First-principles data

When an ordered monolayer of the carboxylic acid C19H38O2 (R-COOH → RCOO* + H*, R = octadecyl, H* on a surface anion) on bare Cu2O(111) is calculated with optB88-vdW on rev-vdW-DF2 geometries (remark: this kind of calculation missed its lab check; a non-stoichiometric surface may be more stable; at one density or more, not every molecule is bonded to the surface; at one density or more, protons moved, so the layer isn't quite the equation's product; at one density or more, includes a rearrangement of the surface), the packing density with the lower energy per molecule (3.23 vs. 4.84) is 3.23 molecules/nm².

We ran r2SCAN+rVV10 on rev-vdW-DF2 geometries on an ordered monolayer of the thiol C6HF5S (R-SH → RS* + ½ H2, R = pentafluorophenyl) on clean Au(111) (remark: this kind of calculation missed its lab check; without the metal adatoms that real thiolates bind; without the herringbone reconstruction) and found that its surface coverage that minimizes the energy per molecule (out of 2.75, 3.43 and 3.92) is 3.43 molecules/nm².